PBEsol predicts that NiPd5Si3 (space group I-4m2) (-1% uniaxial strain along [100]) has an electronic density of states near the Fermi level (within about 0.2 eV) of 0.490 states/eV per atom, an E(ε) − E(0) of 0.906 meV atom⁻¹ and a tension-positive uniaxial stress of -1.580 GPa.
r²SCAN gives Al2 W1 Zr2 (space group #127) an electronic density of states near the Fermi level (within about 0.2 eV) of 0.574 states/eV per atom.
vdW-DF-cx gives rock-salt HgS (space group #225) an electronic density of states near the Fermi level (within about 0.2 eV) of 0.433 states/eV per atom, a Fermi velocity averaged over the Fermi surface of 5.248 10⁵ m/s, a Voigt–Reuss–Hill shear modulus of 28.56 GPa, a VRH Young's modulus of 77.20 GPa, a relative energy E<sub>rel</sub> (reference: P3221 structure) of 44.08 meV atom⁻¹ and a transverse sound velocity v<sub>t</sub> of the polycrystalline aggregate of 1.748 km/s. In the lab, HgS (cinnabar, P3121) shows a transverse speed of sound of 1.27 km/s.
MS0 predicts that Cr1 Mo1 O6 V2 (space group #146) (-2.4% equibiaxial strain in (0001)) (remark: doubtful) has an electronic density of states near the Fermi level (within about 0.2 eV) of 0.464 states/eV per atom and a largest local spin magnetic moment μ<sub>spin</sub> of 2.534 μB.